Q: What does PBEsol on HSE06 geometries give for a complex of F substituting for O and Al substituting for Zr in ordered Hf$_{0.5}$Zr$_{0.5}$O$_2$ (space group Pc, No. 7) (polar orthorhombic phase, Hf and Zr in alternate (001) planes, charge -1, spin 1/2, on the O site with 1 Hf and 2 Zr at a mean 2.11 Å, about C1 symmetry, nucleus: Zr with 6 O at 2.08 to 2.44 Å and 1 F at 2.47 Å, with the most spin) (remark: not checked against measurements)?
A: The quadrupole coupling eQVzz/h of ⁹¹Zr is -31.1 MHz.

Task: estimate the DD-PBE0 on HSE06 geometries result for a complex of Zr substituting for Al and Y substituting for Al in wurtzite aluminum nitride (space group P6$_3$mc, No. 186) (charge 0, spin 1/2, about Cs symmetry, nucleus: Zr with 5 N at 2.05 to 2.72 Å, part of the defect and with the most spin) (remark: not checked against measurements; the sign means little, as η is near 1).
Answer: quadrupole coupling eQVzz/h of ⁹¹Zr 13.0 MHz

Q: What does r²SCAN on HSE06 geometries give for a complex of an O monovacancy and Ta substituting for Zr in m-zirconia (charge 0, spin 1/2, on the O site with 4 Zr at a mean 2.21 Å, about C1 symmetry, nucleus: Zr with 7 O at 2.05 to 2.27 Å, 3.42 Å from the atom with the most spin) (remark: not checked against measurements)?
A: The quadrupole coupling eQVzz/h of ⁹¹Zr is -23.7 MHz.

Task: estimate the DD-PBE0 on HSE06 geometries result for a complex of Zr substituting for Al and Ca substituting for Al in alpha-alumina (space group R$\bar{3}$c, No. 167) (charge +1, spin 1/2, about C1 symmetry, nucleus: Zr with 6 O at 2.01 to 2.09 Å, part of the defect, 5.37 Å from the atom with the most spin).
Answer: quadrupole coupling eQVzz/h of ⁹¹Zr -27.6 MHz and net spin on the atom (in its Voronoi cell) 0.000 electrons

Task: estimate the DD-PBE0 on HSE06 geometries result for a complex of N substituting for O and La substituting for Zr in zirconium silicate (space group I4$_1$/amd, No. 141) (charge +1, spin 1/2, about C1 symmetry, nucleus: Zr with 7 O at 2.04 to 2.50 Å and 1 N at 2.26 Å, 2.26 Å from the atom with the most spin) (remark: a lower, rearranged state exists).
Answer: quadrupole coupling eQVzz/h of ⁹¹Zr 26.4 MHz and net spin on the atom (in its Voronoi cell) 0.004 electrons

Q: What does HSE give for a complex of Zr substituting for Si and C substituting for Si in low quartz (silica) (charge +1, spin 1/2, about C1 symmetry, nucleus: Zr with 4 O at 1.90 to 2.07 Å, part of the defect, 2.98 Å from the atom with the most spin)?
A: The quadrupole coupling eQVzz/h of ⁹¹Zr is 30.9 MHz, the field-gradient asymmetry η is 0.31 and the net spin on the atom (in its Voronoi cell) is -0.001 electrons.